Simulation summary

| Formula | System | Theory | Remark | Mole fraction in the saturated vapor at a total pressure of 1 Torr |
|---|---|---|---|---|
| gaseous CuC10H19N2 in the saturated vapor over solid Cu2(C10H19N2)2 (C10H19N2 has SMILES CC(C)(C)N=C1CCC(C)(C)[N-]1) | molecular crystal, space group P21/c, Z = 2 in the primitive cell | r2SCAN+rVV10//rev-vdW-DF2 | the same calculation in rev-vdW-DF2 missed its lab check on differences between like compounds; melting and decomposition are ignored | 4.6e-17 |
| gaseous AgC5F6HN2 in the saturated vapor over solid Ag3(C5HF6N2)3 (C5HF6N2 has SMILES FC(F)(F)c1cc(C(F)(F)F)[n-]n1) | ordered representation of a disordered molecular crystal, in space group P-1, primitive cell containing 2 formula units | PBE0-D4//rev-vdW-DF2 | the same calculation in rev-vdW-DF2 missed its lab check on differences between like compounds; melting and decomposition are ignored; this method overstates metal-organics' vapor pressures, on average over tenfold; a very soft mode may overstate the entropy and pressure | 2.9e-16 |
| gaseous Ag2(thd)2(PEt3)2 in the saturated vapor over solid Ag2(thd)2(PEt3)2 | molecular crystal, space group P-1, 2 formula units per primitive cell | r2SCAN-D4//rev-vdW-DF2 | the same calculation in rev-vdW-DF2 missed its lab check on differences between like compounds; melting and decomposition are ignored; this method overstates metal-organics' vapor pressures, on average over tenfold; a very soft mode may overstate the entropy and pressure | 0.0024 |
| gaseous Ba2(C9H19N4)4 in the saturated vapor over solid Ba2(C9H19N4)4 (C9H19N4 has SMILES CC(=CC(C)=NN(C)C)[N-]N(C)C) | molecular crystal, space group P-1, 1 formula unit per primitive cell | r2SCAN+rVV10//rev-vdW-DF2 | the same calculation in rev-vdW-DF2 missed its lab check on differences between like compounds; melting and decomposition are ignored; a very soft mode may overstate the entropy and pressure | 5e-05 |